First-principles data

At the PBE+U level, an Ag atom occupying a Mn lattice site in MnN2O6 in Pa-3, No. 205 (1-in-4 replacement) shows a total magnetization of the cell of 14 Bohr magnetons and a maximum site-projected spin moment of 4.451 Bohr magnetons.
According to PBEsol, an Y atom occupying a Ca lattice site (site 2 of 2) in ordered Ba0.5Sr0.5CaSn in Pmn21, No. 31 (1-in-8 replacement) has an a of 5.188 Å, a b lattice parameter of 8.498 Å, a c lattice constant of 9.519 Å, a mean dopant–neighbour distance over the 4 closest atoms of 3.114 Å and an atomic volume change ΔΩ/Ω0 of -0.667 %.
At the PBE+D3(BJ) level, Cl substituting for Se (next to 1 Mo and 2 W) in TaW2MoSe8 in Pmm2 (1 in 16) shows an a of 3.306 Å, a b lattice parameter of 12.50 Å, a c lattice constant of 5.732 Å, a mean dopant–neighbour distance over the 3 closest atoms of 2.477 Å and an atomic volume change ΔΩ/Ω0 of -1.908 %.
At the PBE level, C49 titanium disilicide (001) (7.2 Å thick) shows an E_surf of 1.61 J/m2.
According to PBE, Sn2CSi in P3m1 has an a of 3.913 Å and a c lattice constant of 6.601 Å.
At the PBE level, a neutral O vacancy defect (next to 1 Ti) in Ba2TiSnO6 in Amm2, No. 38 (30-atom simulation cell) (remark: doubtful) shows a total magnetization of the cell of 0.000 Bohr magnetons.
According to PBE, B1 aluminum arsenide (001) (15.9 Å thick) has an electronic density of states near the Fermi level (within about 0.2 eV) of 0.461 states/eV per atom.
According to rSCAN, tetragonal hafnium oxide (100) (7.1 Å thick) has an ionisation energy of 6.18 eV.